SCAN predicts that ZrHfGe2O8 (I-4m2, #119) has a formation energy of -2.84 eV atom⁻¹.
PET-OMat-S (machine-learned potential) predicts that a manganese-for-nickel substitution in Ni2Co3Si10 (P-1, #2) (1-in-4 replacement) has a ΔE_sub of 1.09 eV.
GLLB-SC predicts that FeOCl-type titanium nitride bromide has a computed band-gap energy of 1.64 eV.
GGA-PBE gives a chlorine-for-boron substitution (site 3 of 3) in ω-tungsten diboride (4.17% Cl substitution) a DOS near E_F (about ±0.4 eV) of 0.319 states/eV per atom.
GGA-PBE gives CdZnO2 (Pmc21) a cell volume per atom of 14.6 Å^3/atom.
GGA-PBE gives the (0 0 1) facet of Ru3Mn2 (Immm, #71) (6.6 Å thick layer) (remark: not the ground state) a specific surface energy of 2.66 J/m2.
GGA-PBE gives zinc-blende ZnS (F-43m) a computed E_g^dir of 2.186 eV. As measured, it has a band gap of 3.66 eV (zincblende, 300 K).
GGA-PBEsol gives CuPtCo (P3m1, #156) a formation energy of 0.04 eV atom⁻¹.